DFT results

| compound | space group | case | functional | remark | ΔEf [eV per atom] |
|---|---|---|---|---|---|
| tetragonal GeSc2Se2Te2 | I-4m2, no. 119 | - | GGA-PBEsol | - | -1.0 |
| tetragonal Pb2SnCa | P4/mmm, no. 123 | - | PBEsol+D3(BJ) | doubtful: it includes the strain energy of another functional's geometry | -0.4 |
| Sn3CSi | R3m | - | vdW-DF-cx | - | 0.5 |
| tetragonal NbScBa2O6 | P4/mmm, no. 123 | - | GGA-PBE | - | -3.1 |
| orthorhombic ordered MnSe0.5Te0.5 | C222, no. 21 | - | GGA-PBE | doubtful: it includes the strain energy of another functional's geometry | -0.3 |
| MnMgBr4 | - | atomically thin sheet | GGA-PBEsol | - | -1.3 |
| rhombohedral Ge2Hf3C3Sn2 | R3m, no. 160 | - | DFT-LDA | - | 0.2 |
| monoclinic ordered PtGe0.4Si0.6 | C2/m, no. 12 | - | GGA-PBEsol | - | -0.4 |
| CdCuSb | F-43m | - | PET-OMat-S (machine-learned potential) | - | 0.0 |
| tetragonal In3Pd | I4/mmm, no. 139 | - | optB88-vdW | doubtful: it includes the strain energy of another functional's geometry | 0.0 |
| orthorhombic ordered CdS0.8Se0.2 | Imm2, no. 44 | - | r2SCAN meta-GGA | - | -0.8 |
| hexagonal CdAlZr4 | P-6m2, no. 187 | - | PET-OMAD-S (machine-learned potential) | - | -0.2 |